DFT results

compound & system & theory & remark & harmonic wavenumber [cm-1] & harmonic wavenumber with D in place of H [cm-1] \\
\hline
(101)-oriented alpha-cristobalite SiO2 with 4.9 Q3 Si-OH surface sites per nm² & band of the Si-O stretch of OH bonded to Si (mixed with the motion of the slab's own bonds; one mode per cell) at the reacting site after the step O-HfCl3* + H2 → O-HfHCl2* + HCl (earlier: HfCl4 binds at O-H and loses Cl as HCl), in-plane cell area of 1.6 nm² & r2SCAN+rVV10 & such values missed their lab check in r2SCAN+rVV10; the product may have lower forms & 927 & 904 \\